α-cristobalite SiO2(101) surface with 4.9 single silanols/nm², etch step (*O)3Si(NH2) + H2O(g) → (*O)2Si(NH2)(OH) + *OH (H2O breaking the Si-O back bond), 1.63 nm² cell
functional: r²SCAN+rVV10
remark: charges from the smooth valence density
summed Bader partial charge of the atoms supplied by the gas (transition state): -0.08 e
net charge of the gas-derived atoms from Bader analysis of the adsorbed product state: -0.12 e